r2SCAN+U+rVV10 gives trigonal AgFe2I6Cl2 in P-3, No. 147 a 3p-projected electron count per Cl site in the occupied bands of 5.5 and a centroid of the occupied Cl 3p PDOS (EF = 0) of -2.33 eV.
r2SCAN+rVV10 predicts that monoclinic RbLiPuS3 in P21/m, No. 11 has an enthalpy of formation of -1.7 eV per atom.
r2SCAN + SOC predicts that Li2H2Te in Immm has a valence-band ΔSO of 0.78 eV, a spin-orbit-induced spin splitting in the valence band of 0.00 meV, a k-linear spin-splitting coefficient of the valence band of 0.00 eV Å, a conduction-band spin splitting of 0.00 meV and a spin-splitting strength α in the conduction band of 0.00 eV Å.
r2SCAN+rVV10 gives C12H14N10O in P-1 a distance between the nearest hydrogen and oxygen atoms of 0.97 angstrom, a distance between the nearest hydrogen and nitrogen atoms of 1.01 angstrom, a distance between the nearest carbon and hydrogen atoms of 1.08 angstrom, a distance between the nearest carbon and nitrogen atoms of 1.33 angstrom and a shortest C–C distance of 1.39 angstrom.
r2SCAN+rVV10 gives NaBiZnCl6 in P-31c a calculated band gap of 4.2 eV.
r2SCAN gives tetragonal Ta3Nb2Au in P4/mmm, No. 123 an electronic DOS at the Fermi energy of 0.83 per eV per atom.
r2SCAN gives Tl2ThF6 in P-62m a DOS effective mass md* of the conduction band of 0.74 m₀, a NC (300 K) of 1.6e+19 cm⁻³, a CB1–CB2 separation of 1.42 eV, a hole mass of 2.5 m₀, a hole density-of-states effective mass of 6.4 m₀ and an effective valence band density of states (300 K) of 4.1e+20 cm⁻³.
HSE06 gives monoclinic Na3UV2S6 in C2/m, No. 12 a calculated band gap of 1.4 eV.
r2SCAN+rVV10 shifted to the HSE06 gap gives cubic Ba2AgAs in Fm-3m, No. 225 an absorption coefficient at 589 nm from direct transitions of 29 per μm and an ideal solar conversion efficiency of a 0.5 micron thick PV cell without phonon-assisted absorption of 11.0 %.
r2SCAN predicts that tetragonal Ti6Sn2O in I4/mmm, No. 139 has an ωp of 2.00 eV, a vF,rms of 1.87 ×10⁵ m/s, a ρλ of 24.4 ×10⁻¹⁶ Ω m², a smallest intraband plasma frequency of 1.43 eV, a largest intraband plasma frequency of 2.82 eV and a resistivity × MFP along the best axis of 12.4 ×10⁻¹⁶ Ω m².
r2SCAN predicts that tetragonal Y3NbPd12 in P4/mmm, No. 123 has an EFG Vzz (Nb) of -2.27 ×10²¹ V/m², an asymmetry parameter of the electric field gradient at Nb of 0.00, a size of the Nb NMR quadrupolar coupling CQ of 17.6 MHz and a highest zero-field quadrupole resonance frequency of the Nb nuclei of 2.93 MHz.
r2SCAN+rVV10 predicts that monoclinic K2Pb5Cl12 in C2/m, No. 12 has an average net Bader charge per K atom of 0.85 e, an average net Bader charge per Pb atom of 1.34 e and an average net Bader charge per Cl atom of -0.70 e.